First-principles data

We ran HSE06 with spin-orbit coupling on Pb$_2$Sb$_2$Te$_5$ (P$\bar{3}$m1) and found that its ΔE$_g$ (smallest vertical gap minus band gap, HSE06 with SOC) is 0.05 eV and its HSE06 band gap reduction due to spin-orbit coupling is -0.11 eV.
We ran DFT-r2SCAN on Sr$_2$FeIrO$_6$ (P4/mmm) and found that its ρ$_{calc}$ is 7.16 g/cm^3, its formation energy ΔE$_{cp}$ relative to the most competing phases is 40 meV per atom, its cohesive energy (E$_{coh}$) is 5.29 eV per atom and its DOS at E$_F$ is 0.20 per eV per atom.
We ran DFT-r2SCAN on Ti$_2$NbAl (Fm$\bar{3}$m) and found that its atomic volume is 17 A^3/atom.
We ran DFT-PBE on ScRh4Al8 (I4/mmm) and found that its ρ$_{calc}$ is 5.53 g/cm^3, its formation energy ΔE$_{cp}$ relative to the most competing phases is 50 meV per atom, its cohesive energy (E$_{coh}$) is 4.97 eV per atom and its DOS at E$_F$ is 0.45 per eV per atom.
When Cs2RbInO3 (C2/m) is calculated with r2SCAN+rVV10, the ρ$_{calc}$ is 5.19 g/cm^3, the formation energy ΔE$_{cp}$ relative to the most competing phases is 2 meV per atom and the cohesive energy (E$_{coh}$) is 3.53 eV per atom.
When Cu$_2$PdCl$_4$ (P$\bar{1}$) (no spin) is calculated with HSEsol, the calculated smallest direct gap is 1.70 eV and the ρ$_{calc}$ is 3.99 g/cm^3.
When Mg$_2$Pd$_4$HgBi (P4/mmm) is calculated with DFT-r2SCAN, the mismatch between the occupied Pd d states and those of Cu is 0.13 eV.
When LiCaAs (Pnma) is calculated with DFT-PBE, the E$_f$ is -1.1 eV per atom.
We ran r2SCAN+rVV10 on SrCoS$_2$ (Cmcm) and found that its net spin moment is 0.0 μB per atom.
When CsRbCo$_2$O$_5$ (R3) is calculated with DFT-r2SCAN, the net spin moment is 0.0 μB per atom.
We ran DFT-r2SCAN on ScCuAl (Cmcm) and found that its E$_f$ is -0.5 eV per atom.
When Ti$_2$NbRh (Fm$\bar{3}$m) is calculated with DFT-r2SCAN, the ρ$_{calc}$ is 7.69 g/cm^3, the cohesive energy (E$_{coh}$) is 5.69 eV per atom and the DOS at E$_F$ is 1.07 per eV per atom.